{"formula": "2H-WSe₂", "sg": "P6₃/mmc", "case": "phosphorus incorporated on the tungsten sublattice (P_W), at the chemical-potential limit giving the lowest formation energy, Δμ(P) = -0.17 eV, Δμ(W) = -1.83 eV (elemental references)", "xc": "r2SCAN+rVV10 with HSE06 band edges", "remark": "not checked against measurements", "formation energy in the 0 charge state with the Fermi level at the valence band maximum [eV]": 2.63, "formation energy in the -1 charge state with the Fermi level at the valence band maximum [eV]": 3.16, "formation energy with the Fermi level at midgap [eV]": 2.41}
{"formula": "rhombohedral GeTe", "case": "chlorine incorporated on the tellurium sublattice (Cl_Te), at the chemical-potential limit giving the lowest formation energy, Δμ(Cl) = -1.44 eV, Δμ(Te) = -0.08 eV (elemental references)", "xc": "r2SCAN+rVV10 with HSE06 band edges + a hydrogenic model with r2SCAN's band mass", "remark": "not checked against measurements", "formation energy in the 0 charge state with the Fermi level at the valence band maximum [eV]": 1.48}
{"formula": "LiNbO3-type LiTaO₃", "case": "phosphorus incorporated on the oxygen sublattice (P_O), at the chemical-potential limit giving the lowest formation energy, Δμ(P) = -0.2 eV, Δμ(O) = -3.63 eV (elemental references)", "xc": "r2SCAN with HSE06 band edges", "remark": "an unsure finite-size correction; not checked against measurements", "formation energy in the +7 charge state with the Fermi level at the valence band maximum [eV]": -19.16}
{"formula": "3R-MoS₂", "case": "antimony incorporated on the molybdenum sublattice (Sb_Mo), at the chemical-potential limit giving the lowest formation energy, Δμ(Sb) = -0.79 eV, Δμ(Mo) = -2.97 eV (elemental references)", "xc": "r2SCAN+rVV10 with HSE06 band edges", "remark": "the defect may not keep this charge in a larger cell; not checked against measurements", "formation energy in the +1 charge state with the Fermi level at the valence band maximum [eV]": 4.02}
{"formula": "C", "sg": "Fd-3m", "case": "silicon on a lattice site (Si_C), at the chemical-potential limit giving the lowest formation energy, Δμ(Si) = -0.7 eV, Δμ(C) = 0.12 eV (elemental references)", "xc": "r2SCAN with HSE06 band edges", "remark": "not checked against measurements", "formation energy in the 0 charge state with the Fermi level at the valence band maximum [eV]": 5.04, "formation energy with the Fermi level at midgap [eV]": 5.04}
{"formula": "romarchite (SnO)", "case": "hafnium incorporated on the tin sublattice (Hf_Sn), at the chemical-potential limit giving the lowest formation energy, Δμ(Hf) = -5.73 eV, Δμ(Sn) = 0 eV (elemental references)", "xc": "r2SCAN+rVV10 with HSE06 band edges", "remark": "an unsure finite-size correction; the defect may not keep this charge in a larger cell; not checked against measurements", "formation energy in the +2 charge state with the Fermi level at the valence band maximum [eV]": 3.42}
{"formula": "1T-HfS2", "sg": "P-3m1", "case": "Ga on Hf's site, in the growth that favours it most, with chemical potentials relative to the elements of -1.81 eV for Ga and -5.1 eV for Hf", "xc": "r2SCAN+rVV10 with HSE06 band edges", "remark": "not checked against measurements", "formation energy in the +1 charge state with the Fermi level at the valence band maximum [eV]": 1.70, "formation energy in the -1 charge state with the Fermi level at the valence band maximum [eV]": 2.03, "formation energy with the Fermi level at midgap [eV]": 1.10}
{"formula": "alpha-Si3N4", "sg": "P31c", "case": "interstitial B, in the growth that favours it most, with chemical potentials relative to the elements of -0.52 eV for B", "xc": "r2SCAN with HSE06 band edges", "remark": "a lower state may be missing; the guest may have taken a host atom's site; not checked against measurements", "formation energy in the +1 charge state with the Fermi level at the valence band maximum [eV]": 2.82, "formation energy with the Fermi level at midgap [eV]": 5.89}
{"formula": "rhombohedral BaTiO₃", "case": "carbon incorporated on the barium sublattice (C_Ba), each chemical potential set to the energy per atom of the pure element", "xc": "HSE06 hybrid DFT", "remark": "not converged with the cell's size; not checked against measurements", "formation energy in the +1 charge state with the Fermi level at the valence band maximum [eV]": 4.93}
{"formula": "rutile MgF2", "sg": "P42/mnm", "case": "Sc on Mg's site, in the growth that favours it most, with chemical potentials relative to the elements of 0 eV for Sc and -0.15 eV for Mg", "xc": "r2SCAN with HSE06 band edges", "remark": "not checked against measurements", "formation energy in the +1 charge state with the Fermi level at the valence band maximum [eV]": -6.68, "formation energy in the 0 charge state with the Fermi level at the valence band maximum [eV]": 1.01, "formation energy in the -1 charge state with the Fermi level at the valence band maximum [eV]": 11.35, "formation energy with the Fermi level at midgap [eV]": -1.95}
{"formula": "yttrium aluminum nitride YAl₃N₄", "sg": "Cm, No. 8", "case": "Mn substitutional on Y, ordered alloy, under the most favorable growth conditions for the defect, Δμ_Mn = -0.36 eV and Δμ_Y = -2.89 eV relative to the elemental phases", "xc": "r2SCAN with HSE06 band edges", "remark": "the host itself is unstable; the chemical potentials are unsure; not checked against measurements", "formation energy in the +2 charge state with the Fermi level at the valence band maximum [eV]": -3.98, "formation energy in the +1 charge state with the Fermi level at the valence band maximum [eV]": -2.90, "formation energy in the 0 charge state with the Fermi level at the valence band maximum [eV]": -1.13, "formation energy in the -1 charge state with the Fermi level at the valence band maximum [eV]": 1.29, "formation energy in the -2 charge state with the Fermi level at the valence band maximum [eV]": 5.86, "formation energy with the Fermi level at midgap [eV]": -1.13}
{"formula": "rutile TiO2", "sg": "P42/mnm", "case": "Li on Ti's site, in the growth that favours it most, with chemical potentials relative to the elements of -3.1 eV for Li and -7.76 eV for Ti", "xc": "r2SCAN with HSE06 band edges", "remark": "not checked against measurements", "formation energy in the +1 charge state with the Fermi level at the valence band maximum [eV]": 4.07, "formation energy in the 0 charge state with the Fermi level at the valence band maximum [eV]": 4.53, "formation energy in the -3 charge state with the Fermi level at the valence band maximum [eV]": 6.32, "formation energy with the Fermi level at midgap [eV]": 1.25}